Simulation summary

Within r²SCAN+rVV10, KIn₄I₅ (I4/m, no. 87) is found to have an energy of formation of -0.70 eV per atom.
Mg₂Pd₂Ga (Immm, no. 71) was studied in r2SCAN meta-GGA, where its energy of formation equals -0.62 eV per atom.